Computed values

## near-interface H_i at the Al₀.₂₅Ga₀.₇₅N(0001)/Al₂O₃ interface, 4.8 Å into amorphous Al₂O₃ from interface 1, Ga face (0001) of Al₀.₂₅Ga₀.₇₅N against Al₂O₃, bonded to 1 O at charge +1 and to 1 Al at charge -1
r2SCAN results
remark: one site in one model; shallow levels aren't counted
equilibrium charge state with E_F = E_VBM of Al₀.₂₅Ga₀.₇₅N: 1 e
stable charge state for the Fermi level at the Al₀.₂₅Ga₀.₇₅N conduction band minimum: -1 e

## Se at the site of a nitrogen dangling bond with three Ga neighbours, near the interface of Si₃N₄ grown on the polar faces of Al₀.₂₅Ga₀.₇₅N, in the Al₀.₂₅Ga₀.₇₅N, 1.0 Å away from interface 2 with Si₃N₄, nitrogen face (0001̄)
HSE06 results
remark: one site in one model; shallow levels aren't counted
equilibrium charge state with E_F = E_VBM of Al₀.₂₅Ga₀.₇₅N: 2 e
stable charge state for the Fermi level at the Al₀.₂₅Ga₀.₇₅N conduction band minimum: 0.00 e